First-principles data

We ran DFT-PBEsol on tetragonal Pd2Ga9Pb (P4/m) (large pair separation) and found that its density of states within about 0.4 eV of the Fermi energy is 0.301 states/eV per atom and its pair interaction energy E_int (negative values indicate attraction) is 0.216 eV.

When TiIrSi2 (Pmc21) is calculated with DFT-PBEsol, the density of states within about 0.4 eV of the Fermi energy is 0.558 states/eV per atom.

When Ni on the Co site in tetragonal WCoSi4 (P4/mmm) (1/4 substitution) is calculated with DFT-PBEsol, the density of states within about 0.4 eV of the Fermi energy is 0.308 states/eV per atom.

We ran DFT-PBEsol on tetragonal ordered Al0.5Ga0.5 (P4/mmm) and found that its density of states within about 0.4 eV of the Fermi energy is 0.379 states/eV per atom.

When neutral interstitial O in tetragonal Si3C (P-4m2) (supercell of 32 atoms) is calculated with BLYP, the density of states within about 0.4 eV of the Fermi energy is 0.122 states/eV per atom.

We ran DFT-PBEsol on C substituting for N (next to 4 Hf and 2 Ti) in Hf2ZrTiN4 (Pmmm) (12.5% C) and found that its density of states within about 0.4 eV of the Fermi energy is 0.314 states/eV per atom.

We ran DFT-PBE on neutral interstitial N in fluorite-type CoSi2 (Fm-3m) (supercell of 24 atoms) and found that its density of states within about 0.4 eV of the Fermi energy is 0.298 states/eV per atom.

When Nb6C2N (P312) is calculated with optB88-vdW, the density of states within about 0.4 eV of the Fermi energy is 0.433 states/eV per atom and the ΔE_mix vs. P-31m Nb2N and P-31m Nb2C is -10.79 meV atom⁻¹.

When a neutral Co-on-Ni antisite defect in tetragonal CoNiSi4 (P4/mmm) (supercell of 24 atoms) is calculated with DFT-PBE, the density of states within about 0.4 eV of the Fermi energy is 0.222 states/eV per atom.

When trigonal Mo4W2C3Si3 (P321) is calculated with SCAN, the density of states within about 0.4 eV of the Fermi energy is 0.415 states/eV per atom.

When monoclinic Nb4V2C3 (C2/m) is calculated with DFT-r2SCAN, the density of states within about 0.4 eV of the Fermi energy is 0.505 states/eV per atom.

We ran DFT-PBE on Ga on the Si site in cubic Cr3Si (Pm-3n) (x_Ga = 25%) and found that its density of states within about 0.4 eV of the Fermi energy is 0.710 states/eV per atom.

When a Ni substitutional in hcp Au (P63/mmc) (1/36 substitution) is calculated with DFT-PBEsol, the density of states within about 0.4 eV of the Fermi energy is 0.393 states/eV per atom.

We ran DFT-PBE on tetragonal Zn2LaCAs (P4mm) (remark: doubtful) and found that its density of states within about 0.4 eV of the Fermi energy is 0.135 states/eV per atom.

We ran LAK on cubic YRh2 (Fd-3m) and found that its density of states within about 0.4 eV of the Fermi energy is 0.638 states/eV per atom.

When tetragonal Mn3Fe3GaAs (P-4m2) is calculated with DFT-PBEsol, the density of states within about 0.4 eV of the Fermi energy is 0.754 states/eV per atom, the spin polarisation near the Fermi level is -2.02 % and the highest spin moment of any atom is 2.165 μB.

We ran RPBE on monoclinic ordered Hf1.5Ti0.5NbN3 (C2/m) and found that its density of states within about 0.4 eV of the Fermi energy is 0.365 states/eV per atom.

We ran revTPSS on TaNbC2 (P-3m1) and found that its density of states within about 0.4 eV of the Fermi energy is 0.332 states/eV per atom.

When Mo on the Ta site in hexagonal TaP (P-6m2) (-1.2% (0001) epitaxial strain, dopant fraction 1/18) is calculated with DFT-PBE, the density of states within about 0.4 eV of the Fermi energy is 0.176 states/eV per atom.

When a neutral vacancy on the Mo sublattice (site 2 of 2) in trigonal NbMoN2 (P3m1) (supercell of 32 atoms) is calculated with optB88-vdW, the density of states within about 0.4 eV of the Fermi energy is 0.358 states/eV per atom.

When In substituting for Ag in hcp Ag (P63/mmc) (6.25% In) is calculated with DFT-PBE, the density of states within about 0.4 eV of the Fermi energy is 0.274 states/eV per atom.

We ran DFT-PBEsol on Ge on the Sn site in cubic Cu3Sn4O12 (Im-3) (x_Ge = 25%) and found that its density of states within about 0.4 eV of the Fermi energy is 0.325 states/eV per atom, its spin polarisation near the Fermi level is 32.75 %, its total spin magnetic moment of the cell is 1 μB and its highest spin moment of any atom is 0.175 μB.

When Bi substituting for Sn in delta-AuSn (P63/mmc) (1 in 16) is calculated with DFT-PBEsol (remark: doubtful), the density of states within about 0.4 eV of the Fermi energy is 0.334 states/eV per atom.

We ran DFT-r2SCAN on N on the C site in hexagonal Re2C (P63/mmc) (1/8 substitution) and found that its density of states within about 0.4 eV of the Fermi energy is 0.239 states/eV per atom.

When Al on the Si site in hexagonal CuGa2SiN4 (P-6m2) (1/4 substitution) is calculated with DFT-PBEsol, the density of states within about 0.4 eV of the Fermi energy is 0.227 states/eV per atom.

We ran DFT-PBE on rock-salt YSb and found that its density of states within about 0.4 eV of the Fermi energy is 0.156 states/eV per atom.

We ran DFT-r2SCAN on a neutral vacancy on the C sublattice (next to 4 Hf and 2 Zr) in tetragonal ordered Hf0.5Zr0.5C (P4/mmm) (supercell of 32 atoms) and found that its density of states within about 0.4 eV of the Fermi energy is 0.180 states/eV per atom.

When tetragonal Cu15Al4 (P4/mmm) is calculated with optB88-vdW, the density of states within about 0.4 eV of the Fermi energy is 0.302 states/eV per atom.

We ran DFT-PBEsol on Hf on the Zr site in monoclinic ZrAl3 (C2/m) (1/8 substitution) and found that its density of states within about 0.4 eV of the Fermi energy is 0.273 states/eV per atom.

When zinc-blende CuO is calculated with BLYP, the density of states within about 0.4 eV of the Fermi energy is 1.065 states/eV per atom.

When orthorhombic Ta2NbN3 (Amm2) is calculated with DFT-PBEsol, the density of states within about 0.4 eV of the Fermi energy is 0.116 states/eV per atom.

When alpha-MoB2 (P6/mmm) is calculated with RPBE, the density of states within about 0.4 eV of the Fermi energy is 0.481 states/eV per atom.